First-principles data

r²SCAN+SOC predicts that the radium cadmium phosphide RaCd2P2 (P-3m1, trigonal) has an electron band mass of 0.10 m0. r²SCAN+D3(BJ)-ATM predicts that the (100) surface of zinc monoxide (ZnO) (Pnma, orthorhombic) (14.2 Å thick) has a computed minimum vertical band gap of 1.403 eV. When bulk ZnO (P63mc) is measured, the band gap is 3.2 eV (300 K). DFT-HSE06 predicts that a neutral Ta-on-Y antisite (site 2 of 2) in Y3TaPt12 (P4/mmm) (32-atom cell) has a DOS within ~0.4 eV of E_F of 0.223 states/eV per atom. PET-OMat-S (machine-learned potential) gives Ca2MgAsSb (Cmc21, orthorhombic) a formation energy per atom of -0.97 eV/atom. SevenNet-0 (machine-learned potential) gives Y4Cd2MgZnAs4O4 (I-42m, tetragonal) a bulk modulus K of 67 GPa. r²SCAN+D3(BJ)-ATM gives a neutral antimony interstitial in Ti2SbS (R3m, rhombohedral) (52-site supercell, all Δμ = 0 relative to the elemental phases) an E_form of 5.84 eV. DFT-HSE06 gives a neutral silicon vacancy (site 4 of 5) in Pt7PdGe3Si5 (Pm, monoclinic) (calculated in a cell of 32 atoms) a DOS within ~0.4 eV of E_F of 0.180 states/eV per atom. DFT-PBEsol gives titanium-site hafnium in beta-dibarium titanate (1 out of 4) (remark: doubtful: two programs disagree under PBEsol) a substitutional energy of 0.34 eV. DFT-PBEsol predicts that the zinc cadmium oxide ZnCd3O8 (R-3, rhombohedral) has a longitudinal acoustic velocity (polycrystalline average) of 5.449 km s⁻¹, an isotropic aggregate V_S of 2.620 km s⁻¹ and a Debye characteristic temperature from elastic data of 386.2 K. DFT-HSE06 predicts that the (001) surface of scandium chromium telluride ScCr2Te4 (C2/m, monoclinic) (12.2 Å thick) has a vacuum work function of 5.02 eV. DFT-PBEsol gives the (110) surface of MgTiCuIn intermetallic (P4mm, tetragonal) (10.7 Å thick) a DOS within ~0.2 eV of E_F of 0.958 states/eV per atom. PET-OMat-S (machine-learned potential) predicts that Ti3VIn2 (Amm2) has a highest Γ-point phonon frequency of the simulation cell of 249.4 cm⁻¹ and a formation energy referenced to the I4/mmm phases of V2In and Ti2In of 32.84 meV per atom. DFT-r2SCAN gives the magnesium gallium tin oxide MgGa2SnO6 (R3, rhombohedral) a length of lattice vector a of 5.126 Å and a cell length c of 13.77 Å. DFT-PBEsol gives ScHf2Zn9 intermetallic (C2/m, monoclinic) a bulk modulus K of 111 GPa. HISS predicts that a neutral ruthenium vacancy (next to 1 Ag, 7 Al, 2 Co and 4 Ru) in Ru3CoAgAl5 intermetallic (Cm, monoclinic) (calculated in a cell of 30 atoms) has a DOS within ~0.4 eV of E_F of 0.225 states/eV per atom, a spin polarization near the Fermi level of -4.90 %, a total spin moment m_s of the cell of 9.012 μ_B and a highest spin moment of any atom of 2.531 μ_B. DFT-PBEsol predicts that ZrTiCu intermetallic (Cm, monoclinic) has a DOS within ~0.4 eV of E_F of 0.793 states/eV per atom. HISS gives a neutral copper vacancy in ZrIr2Cu intermetallic (P4/mmm, tetragonal) (calculated in a cell of 32 atoms) a DOS within ~0.4 eV of E_F of 0.556 states/eV per atom. DFT-r2SCAN predicts that a neutral hydrogen interstitial defect in Ti2RuAl3 intermetallic (P63/mmc, hexagonal) (36-site supercell, all Δμ = 0 relative to the elemental phases) has an E_form of -0.13 eV. DFT-HSE06 gives a neutral indium-on-magnesium antisite defect in Mg2InGa intermetallic (P4/mmm, tetragonal) (calculated in a cell of 32 atoms) a DOS within ~0.4 eV of E_F of 0.326 states/eV per atom. DFT-PBEsol gives VIr2 intermetallic (I41/amd, tetragonal) a DOS within ~0.4 eV of E_F of 0.855 states/eV per atom, a spin polarization near the Fermi level of 4.12 % and a highest spin moment of any atom of 0.123 μ_B. PBEsol+DMFT predicts that chromium diboride (CrB2) (R-3m, rhombohedral) has a maximum PM-phase persistent d-shell moment of 0.150 μ_B, a maximum instantaneous local moment of a d shell of 1.855 μ_B and an effective mass enhancement of 1.211. DFT-r2SCAN predicts that InGa2Al2BAs6 (Cm) has a hole conductivity effective mass (directional harmonic mean) of 0.125 m0 and a formation energy referenced to the Cm phases of Ga3Al2BAs6 and In3Al2BAs6 of 4.654 meV per atom. r²SCAN+D3(BJ) gives the (101) surface of Sr2Cu intermetallic (I4/mmm, tetragonal) (11.0 Å thick) a vacuum work function of 2.60 eV. optPBE-vdW predicts that Pt3Cu (R-3m) (remark: doubtful: it includes the strain energy of another functional's geometry) has a formation energy per atom of -0.06 eV/atom.